Within DFT-PBEsol, a nanosheet of tantalum diselenide (TaSe$_2$) (uniaxial ε = -3% along the shortest lattice translation) is found to have an electron work function of 5.4 eV.